Within DFT (r2SCAN), Mg2RhPd (space group Fm-3m) is found to have a net magnetic moment of 0.00 μB per atom.
GeSeS (space group Pmmn) was studied in r2SCAN+rVV10, where its net magnetic moment equals 0.00 μB per atom.